According to LDA, rock-salt SrTe (Fm-3m) (-1.6% biaxial strain in the (001) plane) (remark: without LO-TO splitting) has a highest-frequency Γ mode without LO–TO splitting of 139 cm⁻¹.